DFT results

At the DFT-LDA level, scandium monoselenide (ScSe) [P-3m1] shows a density of states within about 0.4 eV of the Fermi energy of 0.469 states/eV per atom.

According to optB88-vdW, Nb5N6 [P63/mcm] has a density of states within about 0.4 eV of the Fermi energy of 0.317 states/eV per atom.

At the revPBE level, HfZrC2 [Fd-3m] shows a density of states within about 0.4 eV of the Fermi energy of 0.153 states/eV per atom.

At the r²SCAN+rVV10 level, Pt2NCl [P42] shows a density of states within about 0.4 eV of the Fermi energy of 0.571 states/eV per atom.

At the rVV10+SOC level, In2Al4N3Sb3 [P3m1] shows a density of states within about 0.4 eV of the Fermi energy of 0.293 states/eV per atom.

At the DFT (PBE) level, TiVO4 [P-421m] (+0.5% biaxial strain in the (001) plane) shows a density of states within about 0.4 eV of the Fermi energy of 0.388 states/eV per atom, a spin polarization ratio near the Fermi energy of 93.41 %, a largest local spin magnetic moment μ_spin of 0.939 μ_B, an E_strain of 0.587 meV/atom and an avg. in-plane stress (+ = tension) of 1.780 GPa.

According to r2SCAN meta-GGA, TaWO4 [P-421m] has a density of states within about 0.4 eV of the Fermi energy of 0.338 states/eV per atom.

At the DFT (PBE) level, ordered W0.375Mo0.625N [Cm] (+1% biaxial strain in the (001) plane) shows a density of states within about 0.4 eV of the Fermi energy of 0.390 states/eV per atom, an E_strain of 3.116 meV/atom and an avg. in-plane stress (+ = tension) of 4.827 GPa.

According to r2SCAN meta-GGA, SnSi3 [P21/m] has a density of states within about 0.4 eV of the Fermi energy of 0.093 states/eV per atom.

At the WC level, TaBi2SbO10 [P4mm] (remark: doubtful: it relaxed to a cell whose proportions differ from the given one's by over 8%) shows a density of states within about 0.4 eV of the Fermi energy of 0.413 states/eV per atom.

At the DFT (PBEsol) level, TaVNbCN2 [Amm2] (-1.5% biaxial strain in the (010) plane) shows a density of states within about 0.4 eV of the Fermi energy of 0.318 states/eV per atom, an E_strain of 9.268 meV/atom and an avg. in-plane stress (+ = tension) of -9.142 GPa.

At the optB88-vdW level, Ir11Ni [P-6m2] (+2.4% uniaxial strain along [1-100], other dimensions held) shows a density of states within about 0.4 eV of the Fermi energy of 1.379 states/eV per atom.